Calculated properties

formula, functional, longest C-H bond length in the adsorbate [Å], longest Mo-O bond length in the adsorbate [Å]
MoO2(CH3)Br adsorbed on Mo(111), rev-vdW-DF2, 1.12, 2.04